DFT results

PBEsol run on Ti2SrBaO6 (space group R3m) finished: static dielectric constant = 123.1; vs measured: Ba0.5Sr0.5TiO3 (alloy, Pm-3m): static permittivity = 1908 (at 1 kHz)